Simulation summary

At the GAM level, Nb4GaC3 [P63/mmc] (remark: doubtful: it includes the strain energy of another functional's geometry) shows an E_f of -0.23 eV per atom.

According to DFT-r2SCAN, BaAlP2O8 [P-3m1] has an E_f of -2.74 eV per atom.

According to DFT-HSE06, rhombohedral Ti2V2W3 [No. 166] (remark: doubtful: it includes the strain energy of another functional's geometry) has an E_f of 0.00 eV per atom.

According to DFT-HSE06, monoclinic Ba4CoGa8Ni3 [No. 8] (remark: doubtful: it includes the strain energy of another functional's geometry) has an E_f of -0.37 eV per atom.